First-principles data

tetragonal Al3FeMn2 [P4/mmm, No. 123] / r2SCAN meta-GGA / net spin moment 0.50 μB per atom
cubic MnTi3 [Fm-3m, No. 225] / r2SCAN meta-GGA / net spin moment 0.32 μB per atom
orthorhombic Ag4Sb2O5 [Pnna, No. 52] / r2SCAN meta-GGA / net spin moment 0.00 μB per atom
tetragonal Mn2RaAs2 [I4/mmm, No. 139] / r2SCAN meta-GGA / net spin moment 0.00 μB per atom
LaPt2Si [Cmcm] / r2SCAN meta-GGA / net spin moment 0.00 μB per atom
tetragonal Mn4SmNdGe4 [P4/mmm, No. 123] / r2SCAN meta-GGA (remark: 4f moments left out) / net spin moment 0.00 μB per atom
hexagonal Ti6BAs2 [P-62m, No. 189] / r2SCAN meta-GGA / net spin moment 0.00 μB per atom
orthorhombic Pt4Mn [Cmmm, No. 65] / r2SCAN meta-GGA / net spin moment 0.99 μB per atom
monoclinic Bi4Ba8O17 [Cm, No. 8] / r2SCAN meta-GGA / net spin moment 0.00 μB per atom
Mn2FeB2 [P4/mbm] / r2SCAN meta-GGA / net spin moment 1.31 μB per atom
Mn2CoPb [Imm2] / r2SCAN meta-GGA / net spin moment 0.00 μB per atom
cubic CdFe2 [Fd-3m, No. 227] / r2SCAN meta-GGA / net spin moment 1.78 μB per atom
CaPd5As2 [I4/mmm] / r2SCAN meta-GGA / net spin moment 0.00 μB per atom
orthorhombic Cu2CsBr3 [Cmcm, No. 63] / r2SCAN+rVV10 / net spin moment 0.00 μB per atom
RaBrCl [Pnma] / r2SCAN+rVV10 / net spin moment 0.00 μB per atom
Sn2Se3 [P-3m1] / r2SCAN meta-GGA / net spin moment 0.00 μB per atom